## H_i in a-In-Ge-O (In:Ge = 5:1), 155-atom supercell, sample 5, EF at the CBM, referenced to ½H2
HISS results
remark: a learned potential made the glass; not checked against measurements; includes a lasting rearrangement of the glass
formation energy E_f at the most favorable site for OH with two neighboring trapped electrons at charge -1: -0.33 eV